Computed values

| formula | system | theory | remark | result |
|---|---|---|---|---|
| Pca2_1 HfO2 (111) slab in vacuum (5 cation layers) | polarization along c, H2O adsorbed on both sides, 1 per side per 45 Å² surface cell | one-shot HSE06 on r2SCAN+rVV10 orbitals and geometries | not checked against measurements; sensitive to the arrangement of H | ionisation energy change ΔIE from the bare film (bulk band-edge reference, two-face average) -0.07 eV |
| dissociation step *Ni(PF3)2 → *Ni(PF3) + *PF3 on the (110) facet of NiAl terminated by both Al and Ni | - | harmonic transition-state theory on rev-vdW-DF2 | this method missed its lab check on barriers | log10 of the forward rate constant in s⁻¹ at 200 °C 6.8; log10 of the forward rate constant in s⁻¹ at 300 °C 7.8; log10 of the forward rate constant in s⁻¹ at 400 °C 8.5; lg(k_rev/s⁻¹) at 300 °C, site-normalised, unit coverages 10.5 |
| Ti(OiPr)4 adsorbed on hydroxylated anatase TiO2(001), with 4.7 terminal OH per nm² | adsorbed as the whole molecule, 0.39 per square nanometre | r2SCAN+rVV10 | the real surface's reconstruction is left out | net Bader charge of the adsorbate 0.18 e; vacuum level shift upon adsorption -0.83 eV |
| gas-phase reaction BiH2(iBu) → BiH + isobutane | - | PBE0-D3(BJ) | - | imaginary frequency of the transition state (absolute value) 1202 cm-1; length of the Bi-H bond being cleaved at the first-order saddle point 1.814 Å; length of the Bi-C bond being cleaved at the first-order saddle point 2.532 Å; C···H separation in the TS structure for the nascent bond 1.551 Å |